crystal	space group	system	functional	remark	result
VRh	Cmmm	-2.25% uniaxial strain along [010], other dimensions held	DFT-PBEsol	-	density of states within about 0.2 eV of the Fermi level 0.820 states/eV per atom; mean Fermi velocity 2.802 10⁵ m/s; energy relative to the unstrained cell 8.540 meV/atom; uniaxial stress, positive in tension -9.203 GPa
C$_{10}$H$_{18}$Br$_2$N$_4$S$_2$Sn	P$\bar{1}$, no. 2	at 1 GPa	PET-OMat-S+D3(BJ) (machine-learned potential)	without LO-TO splitting	highest zone-center phonon frequency 3276 cm-1
C6H22N2O6P2	P21/c	-	r2SCAN+rVV10	doubtful	hole mass (harmonic mean over directions) 5.789 m_e
ZrAu$_4$	I4/m, no. 87	+2% biaxial strain in the (001) plane	rev-vdW-DF2	-	volume 18.2 Å³/atom